Simulation summary

the study of a defect in HSE06 (with r²SCAN's lattice and size correction) run on 6H-SiC (P63mc), Bi on C's site finished: donor level below the CBM (HSE06) = 0.21 eV, HSE06-calculated depth ΔE of the deepest defect level from the closer of Ec and Ev = 0.21 eV
DFT-r2SCAN run on Co6Ge2Si(102) slab (Amm2, No. 38) finished: specific surface energy = 1.55 J/m^2
DFT-r2SCAN run on Pt8Al(211) slab (I4/mmm, No. 139) finished: vacuum work function = 5.14 eV
r²SCAN, against HSE06's band edges run on Cu2In2TeS3 (C2, No. 5), H_{i} finished: donor ionization energy = 0.12 eV, ionization energy of the deepest defect level, measured from the nearer band edge = 0.12 eV, acceptor ionization energy = 0.92 eV, H⁺ interstitial formation energy at the valence band edge = 0.83 eV
DFT-r2SCAN run on AgCdAsO4 (Pnma, No. 62) finished: bulk modulus B = 96 GPa
DFT-r2SCAN run on rocksalt TaC (Fm-3m, No. 225) finished: γ (most stable face and termination, C-rich limit) = 1.61 J/m^2, C-rich-limit work function ϕ of the energetically favoured termination of the easiest-to-form face = 3.58 eV
r²SCAN+rVV10 run on Tl2CdBr2Cl2 (Ama2), (010) surface finished: specific surface energy = 0.24 J/m^2
DFT-r2SCAN run on Ag8CdAl2 (C2/m, No. 12) finished: magnetic moment per atom = 0.00 μB/atom
DFT-r2SCAN run on Pb2MgReO6 (Fm-3m, No. 225) finished: calculated band gap = 0.00 eV
rev-vdW-DF2 run on Ge2Te3 (R-3m, No. 166) finished: density ρ = 6.43 g cm⁻³, energy relative to the most stable decomposition products = 54 meV/atom, density of states at the Fermi level = 0.63 per eV per atom
DFT-r2SCAN run on La5B2N6(111) slab (C2/m, No. 12) finished: vacuum work function = 1.72 eV
DFT-r2SCAN run on Mg4(CN2)N2(001) slab (Pnma, No. 62) finished: specific surface energy = 1.09 J/m^2
r²SCAN+rVV10 run on ordered In0.5Al0.5Te (I4/mcm, No. 140), neutral V_{In} finished: net moment change per monovacancy (ΔM_vac) = 0.00 μ_B
r²SCAN+rVV10 run on Ge64O (Cm, No. 8), no spin finished: formation energy per atom = -0.02 eV/atom
DFT-r2SCAN run on B33 HfNi finished: G-modulus = 35 GPa, Young's modulus = 98 GPa
DFT-HSE06 run on RbNiAsO4 (R-3, No. 148) finished: maximum local moment m_max = 1.73 μ_B, Js = 0.00 T, energy advantage of parallel spin alignment over the best alternative arrangement = -4 meV per magnetic atom
r²SCAN+D4 run on MoSeS (P-3m1, No. 164) finished: formation energy per atom = -0.87 eV/atom
DFT-PBEsol run on RhO2 (P42/mnm) finished: density ρ = 7.30 g cm⁻³, energy relative to the most stable decomposition products = -264 meV/atom, density of states at the Fermi level = 0.58 per eV per atom; vs observed: density 7.2 g/cm³ (tetragonal, 298 K)
r²SCAN+D4 run on ordered Ta2Se0.5S0.5 (P4mm, No. 99) finished: magnetic moment per atom = 0.00 μB/atom
DFT-r2SCAN run on Rb2PtAs2 (Cmcm, No. 63) finished: magnetic moment per atom = 0.00 μB/atom
r²SCAN+rVV10 run on Ba3AlP3 (Cmce) finished: hydrogenic donor binding energy = 35.5 meV, effective Bohr radius of a hydrogenic donor = 10.3 Å, total (electronic + ionic) dielectric constant ε0 for screening of a point charge = 19.6
DFT-r2SCAN run on Cu2ZnSnTeSe3 (Cm, No. 8) finished: formation energy per atom = -0.41 eV/atom
DFT-r2SCAN run on ZrOsSi (Pnma, No. 62) finished: formation energy per atom = -0.91 eV/atom
r²SCAN+rVV10 run on Y3ThSb4(010) slab (Cmmm, No. 65) finished: specific surface energy = 0.78 J/m^2